Nd-substituted anatase TiO<sub>2</sub> with 2 Nd on the Ti sublattice and 1 vacancy on the O sublattice per 8 f.u., minimum-energy configuration among those examined, symmetry P1, at zero applied stress, ideal anatase axes ordered a ≤ b; DFT (LDA) (remark: the same calculation in r2SCAN+rVV10 missed its lab check; the anatase cell is probably only metastable; the anatase cell is partly reconstructed); soft phonon frequency for polarization along a: 491 cm-1; soft-mode frequency along the b axis: 514 cm-1; frequency of the soft mode polarized along c: 177 cm-1; ratio of the soft-mode dielectric strength to the ionic permittivity along a: 0.16; soft-mode fraction of the ionic dielectric constant along b: 0.17; relative contribution of the soft mode to the lattice dielectric constant along c: 0.12
amorphous InGaZnO<sub>4</sub> (a-InGaZnO<sub>4</sub>), O atom (bonded to 1 In, 1 Ga and 2 Zn at 1.97 to 2.16 Å), no defects, quench #2; LAK on r2SCAN geometries (remark: such values missed their lab check; a learned potential made the glass); ¹⁷O quadrupole coupling constant (C_Q): 2.52 MHz
Mg segregated to the coincidence interface between Mo(110) and Ru(0001), 1.05 nm² of interface per solute atom, supercell with 15:16 surface cells, rotation angle 24.7°, in-plane strains in Ru of 3% and 0.9%; RPBE (remark: the same calculation in r2SCAN missed its lab check; an idealized interface, with no sites tried inside the Ru); change in Griffith work of interfacial separation per solute atom (Rice-Wang, negative if embrittling), solute on the molybdenum fracture surface: -0.85 eV
third transition state in the aqueous cleavage of the Si-Si bond of SiH2F-SiH3 (a cluster model of silicon) by water, 3 further explicit waters, in pure water, associative path; at this point: 3 H transfers; B3LYP-D4/C-PCM; Si-Si bond distance (bond to the leaving group): 4.110 Å; magnitude of the imaginary frequency ν‡: 479 cm-1
amorphous SiO<sub>2</sub> surface bearing 4.1 OH groups per nm², reaction O-H* + SiMe2(tBu)(NMe2) → O-SiMe2(tBu)* + HNMe2 (SiMe2(tBu)(NMe2) = (tert-butyl)(dimethylamino)dimethylsilane), 1.45 nm² supercell; ωB97M-V//r2SCAN+rVV10 (remark: not checked against measurements; one patch of a glass that a learned potential made; the slab has a lower form); reaction energy to the adsorbed products, relative to the separated reactants: -1.55 eV; overall energy change of reaction from isolated reactants to isolated products: -1.14 eV; desorption energy E<sub>des</sub> of the gas-phase product: 0.41 eV
dimerized Si(100)-(2×1) slab with one Si–NH<sub>2</sub> and one Si–H bond per dimer (all Si–NH<sub>2</sub> on the same side of the row), band of the antisymmetric C-H stretch of CH3 bonded to Si (6 modes per cell) at the reacting site after the step N-H* + SiMe3(NMe2) → N-SiMe3* + HNMe2, cell area 1.2 nm²; DFT-PBEsol (remark: the product may have lower forms); d<sub>avg</sub> of the bonds involved in the stretching mode: 1.104 Å
(001)Si/SiO<sub>2</sub> structure (model no. 3), O atom (bonded to 2 Si at 1.62 to 1.63 Å with an angle of 148°; 3.0 Å from the defect's centre; 1.1 Å into the amorphous SiO2 from the interface) at a Si dangling bond (backed by three Si, a model of the Pb1 centre) with added F (charge 0; 0.2 Å into the Si from the interface) in a stack; PBEsol ΔSCF on HSE06 geometries (remark: atoms' shifts narrowly missed their lab check; one small model of the interface); ΔE<sub>B</sub>(O 1s) referenced to the average line position inside the a-SiO<sub>2</sub> layer without the defect: -0.73 eV; initial-state O 1s CLS vs. the mean line of the defect-free a-SiO<sub>2</sub> interior: 0.03 eV; screening contribution to the O 1s binding-energy shift with respect to the average inside the a-SiO<sub>2</sub> without the defect: -0.76 eV
cyclo[CH(CH2CH3)CH2CH2CH2CH2CH2] adsorbed on Ru(0001); r2SCAN+rVV10//rev-vdW-DF2 (remark: the same calculation in rev-vdW-DF2 missed its lab check); adsorption energy ΔE<sub>ads</sub> (exothermic negative): -1.17 eV; formation energy referenced to gas-phase CH<sub>4</sub> and H<sub>2</sub>: 4.54 eV
substoichiometric polar Pca2_1 HfO<sub>2</sub> with uncompensated oxygen vacancies occupying 3.12% of the O sublattice, zero stress, Hf<sub>32</sub>O<sub>62</sub> supercell, homogeneous switching with the polar and spacer layers exchanging roles; r2SCAN+rVV10 (remark: not checked against measurements; another path to the same state is lower); transition-state energy for polarization switching, relative to the initial polar state: 113.8 meV per formula unit
amorphous HfO<sub>2</sub> surface bearing 6.7 OH groups per nm², reaction CH3S* + H* → MeSH at a full inhibitor layer of methanethiol (bound by MeSH + OH* → CH3S* + H2O; 3.3 per nm²), 1.19 nm² supercell; transition-state theory on r2SCAN+rVV10 (remark: this method missed its lab check on layers' densities and losses; an unconfirmed saddle; one patch of a glass that a learned potential made; with estimated vibrations); log10 of the net rate per site in s⁻¹ at 150 °C, ignoring competing reactions: -7.4; log10 of the net rate per site in s⁻¹ at 250 °C, ignoring competing reactions: -2.7; log10 of the net rate per site in s⁻¹ at 350 °C, ignoring competing reactions: 0.4; log10 of the net rate per site in s⁻¹ at 450 °C, ignoring competing reactions: 2.7
wurtzite zinc oxide (P6<sub>3</sub>mc), Co substitutional on Zn (Co<sub>Zn</sub>), charge +1, spin 2, about Cs symmetry, nucleus: O with 4 Zn at 1.95 to 1.98 Å, 4.96 Å from the atom with the most spin, mean of 6 alike; DD-PBE0 on HSE06 geometries; ¹⁷O A<sub>iso</sub>: -0.32 MHz; ¹⁷O dipolar hyperfine coupling T (A∥ = a<sub>iso</sub> + 2T): -0.22 MHz; ¹⁷O nuclear quadrupole coupling e²Qq/h: -0.34 MHz; ∫(ρ↑ − ρ↓) dV over the atom's Voronoi cell: 0.003 electrons
an N vacancy near the interface of pseudomorphic Al0.25Ga0.75N on GaN(0001), 1.0 Å into the Al0.25Ga0.75N from interface 1, the Ga face, (0001), of GaN against Al0.25Ga0.75N, at a site bonded to 4 Ga, Fermi level at the VBM of GaN, against N2 molecules; DFT-HSE06 (remark: one site in one model; not checked against measurements); ΔE<sub>f</sub>, charge state +3: 0.08 eV; ΔE<sub>f</sub>, charge state +2: 0.60 eV; ΔE<sub>f</sub>, charge state +1: 1.02 eV; ΔE<sub>f</sub>, charge state 0: 4.16 eV; ΔE<sub>f</sub>, charge state -1: 7.36 eV